Simulation summary

Ta3NbO6 (P-1), -1.2% uniaxial strain along [100]
functional: PBEsol
directionally averaged hole effective mass (harmonic mean): 2.611 m_e
elastic strain energy: 1.661 meV/atom
σ (uniaxial, tension positive): -3.068 GPa

Bi2Si2O7 (Fd-3m)
functional: TM
remark: doubtful
directionally averaged hole effective mass (harmonic mean): 2.514 m_e

copper(I) dicyanamide (#63)
functional: TASK
remark: doubtful
directionally averaged hole effective mass (harmonic mean): 1.004 m_e

C₁₇H₂₂B₁₀ (#2), P = 1 GPa
functional: PBEsol+D3(BJ)
remark: doubtful
directionally averaged hole effective mass (harmonic mean): 3.564 m_e

AgLaKFrCl₆ (#216)
functional: r²SCAN
directionally averaged hole effective mass (harmonic mean): 0.939 m_e
50th-percentile optical transition energy: 9.382 eV

SiIBr₂ (#12), keeping the GeIBr₂ lattice
functional: TASK
directionally averaged hole effective mass (harmonic mean): 1.929 m_e

SnNaF₂Br (#11)
functional: r²SCAN
directionally averaged hole effective mass (harmonic mean): 1.264 m_e

calcium squarate (#141), uniaxially strained by +1.6% along [100]
functional: PBEsol
remark: doubtful
directionally averaged hole effective mass (harmonic mean): 2.887 m_e

lithium rubidium molybdate (#159), (0001) biaxial strain, ε = -0.5%
functional: PBEsol
remark: doubtful
directionally averaged hole effective mass (harmonic mean): 3.638 m_e

C₆H₆O₄ (#4), P = 1 GPa
functional: r²SCAN+D3(BJ)-ATM
remark: doubtful
directionally averaged hole effective mass (harmonic mean): 3.174 m_e

Ca2UP2O10 (C2/m)
functional: HSE06
remark: doubtful
directionally averaged hole effective mass (harmonic mean): 3.075 m_e

Mg2Ti2Ir2InAl (P-4m2), +1% biaxial strain in the (001) plane
functional: LAK
directionally averaged hole effective mass (harmonic mean): 0.653 m_e
50th-percentile optical transition energy: 2.842 eV

CBrN (#160)
functional: LDA
directionally averaged hole effective mass (harmonic mean): 1.324 m_e

CsAs₄N₃O₆ (#191)
functional: PBEsol
directionally averaged hole effective mass (harmonic mean): 2.347 m_e

Cu₂MgI₄ (#121)
functional: MS0
directionally averaged hole effective mass (harmonic mean): 0.830 m_e

Mo₄ZrHfO₁₆ (#5), under biaxial strain of +1% in the (001) plane, other dimensions fixed
functional: PBEsol
remark: doubtful
directionally averaged hole effective mass (harmonic mean): 2.110 m_e